TiHfIr₂ (P4/mmm) was studied in DFT-PBEsol (remark: without LO-TO splitting), where its highest zone-center phonon frequency equals 297 cm-1.

BaAg₂GaS₄ (I4̄2m) was studied in vdW-DF3-opt2, where its formation energy equals -0.93 eV/atom.

Ga₂AlAs₃ (P6₃mc) was studied in DFT-r2SCAN, where its lowest optical phonon at the zone centre (negative if imaginary) equals 39.35 cm⁻¹, its mean lattice thermal conductivity at 300 K equals 36.32 W/(m K), its lattice thermal conductivity across the c axis at 300 K equals 41.13 W/(m K), its lattice thermal conductivity along the c axis at 300 K equals 26.70 W/(m K) and its mean lattice thermal conductivity at 300 K with a single isotope of each element equals 36.96 W/(m K).

LuMnNO (P4/mmm) was studied in DFT-HSE06 (remark: not the ground state; doubtful), where its calculated band gap equals 0.54 eV.